Compound & Space group & Case & Functional & Remark & Result \\
\hline
hydroxylated low-cristobalite SiO2(101) with 4.9 non-geminal silanols per nm² & - & etch step (*O)3Si(OH) + HF(g) + MeOH(g) → (*O)3SiF + CH3OH(g) + H2O(g) (HF replacing OH, with MeOH as the proton's relay), periodic surface cell, 1.63 nm² in area & transition-state theory on RPBE//r²SCAN+rVV10 & r2SCAN+rVV10 missed its lab check on barriers; the products lie above the transition state & log10 k (k in s⁻¹) at 25 °C, starting from the adsorbed state -6.1; log10 k (k in s⁻¹) at 250 °C, starting from the adsorbed state 1.5; log10 k (k in s⁻¹) at 600 °C, starting from the adsorbed state 5.5 \\
pristine (010) facet of Pnma NiSi (smallest lattice constant b) & - & surface Si atom (bonded to 4 Ni and Si, and to O of the adsorbate; 0.1 Å above the adsorbate-free surface's top heavy atom) beside intact adsorbed CF3COOH, coverage 0.89 × 10¹⁴ cm⁻² & r²SCAN on r²SCAN+rVV10 geometries & the thin slab distorts; the surface is metastable, as it has a lower form; at best metastable, as a reacted form is lower & ground-state Bader charge of Si 1.00 e; QTAIM charge of Si in the presence of the core hole, including the hole's charge 0.34 e \\
bilayer PtS2 in antiparallel alignment as it slides from the AbC AcB to the AbC BaC configuration & - & at 4 GPa vertical pressure, sites listed from the bottom up, capitals for anions & LDA & not checked against measurements & lattice const. (fixed to the 1L value) 3.519 Å; change in the electrostatic potential discontinuity, top-side minus bottom-side vacuum -363.6 mV; half the magnitude of the change in 2D out-of-plane polarization on switching 1.610 pC/m; sliding barrier ΔE 61.38 meV per unit cell; activation energy per unit area for layer sliding 5.725 meV Å⁻²; maximum shear stress along the interlayer sliding path 1401 MPa \\
AlAs & F-43m & slip by 1/2[1-10] on (111), in the shuffle set, with 10×10²⁰ free holes per cm³ & PBEsol on r²SCAN geometries & not checked against measurements & unstable stacking fault energy γ_usf with relaxation only normal to the slip plane 945 mJ/m² \\
the gas-phase dissociation WOCl → WCl + O & - & - & CCSD(T)//ωB97X-D3(BJ) & not checked against measurements; some of this molecule's thresholds have a large triples correction & ΔE_diss(0 K) 7.62 eV \\
a free-standing (111) film of 5 cation layers cut from monoclinic (P21/c) HfO2 & - & with 1 HCl taken up on each face per 49 Å² cell & r²SCAN+rVV10 & not checked against measurements; sensitive to the arrangement of H & magnitude of the vacuum-level offset between the two faces 0.00 eV; IE shift vs. bare film (from bulk E_v, avg. of both faces) 0.77 eV \\
the gas-phase dissociation ZnH(vinyl) → Zn(vinyl) + H & - & - & PBE0-D3(BJ)//ωB97X-D3(BJ) & not checked against measurements & ΔE_diss(0 K) 3.26 eV \\
monoclinic ZrO2(-111), hydroxylated (4.5 bridging OH per nm²) & - & bis(ethylcyclopentadienyl)ruthenium adsorbed on a full inhibitor layer of acetylacetone (enol) (bound by Hacac + OH* → C5H7O2* + H2O; 3.0 per nm²), A = 1.33 nm², P = 10 Pa & transition-state theory on optB88-vdW//r²SCAN+rVV10 & not checked against measurements; with estimated vibrations & log10(equilibrium coverage) of the molecularly adsorbed species at 250 °C, as a fraction of sites and with reactions neglected -6.7 \\